Calculated properties

LDA gives the Mg<sub>Sn</sub> defect in Ag<sub>6</sub>SnSb (No. 123) (1 out of 4) (remark: doubtful) a density of states within about 0.4 eV of the Fermi level of 0.302 states/eV per atom.
r²SCAN gives the Fe<sub>Ni</sub> defect in CaNi<sub>4</sub>Sn<sub>2</sub> (No. 140) (1 out of 16) a density of states within about 0.4 eV of the Fermi level of 0.651 states/eV per atom, a spin polarisation near the Fermi level of -10.10 % and a largest spin moment on one atom of 2.998 μB.